We ran rev-vdW-DF2 on L12 PtCu3 and found that its density of states within about 0.4 eV of the Fermi energy is 0.493 states/eV per atom.